Calculated properties

With SOGGA11-X, we obtain for AuHg₂BSe₄ [I4̄, #82] an average volume per atom of 24.5 Å³/atom. With PBEsol, we obtain for In₂AsPSe₆Te₂ [P1, #1] a K_0 of 22 GPa. Calculations on MgHfSiO₅ [Cc, #9] with PBEsol yield an average volume per atom of 12.2 Å³/atom. Calculations on MoAs₂ [C2/m, #12] (at 10 GPa) with r2SCAN yield a K_0 of 196 GPa. Calculations on Mg4Cd2Te5Se [P1] with r2SCAN yield an average high-frequency dielectric constant of 5.536 and a direction-averaged n(0) of 2.353. With HSE06, we obtain for LaAgCuGa₃ [P6̄m2, #187] a computed electronic band gap of 0.00 eV. Calculations on Ga₆Sb₃SeS₂ [C2/m, #12] with PBEsol yield a mean separation ⟨d⟩ between selenium and its 6 closest neighbors of 2.726 Å and a mean separation ⟨d⟩ between sulfur and its 6 closest neighbors of 2.649 Å. Calculations on BaRh₂GaP [Fmm2, #42] with r²SCAN+D3(BJ)-ATM+SOC yield an average volume per atom of 20.4 Å³/atom.